HSE06 hybrid DFT predicts that CO2 (I-42d) has a calculated band gap of 10.1 eV. r2SCAN meta-GGA gives the intermetallic Re$_3$Ni(10$\bar{1}$0) surface (#194) (no spin) an electron work function of 4.9 eV.